Computed values

| Compound | Symmetry | Case | Theory | Computed largest energy gap near the Fermi level [eV] | Computed E_gap (HOMO-LUMO) [eV] |
|---|---|---|---|---|---|
| Hg3Zn5Te8 | No. 8 | aluminum-on-zinc substitution (Al_{Zn}) (site 3 of 4), site fraction 1/10 | DFT-HSE06 | 1.008 | 0.000 |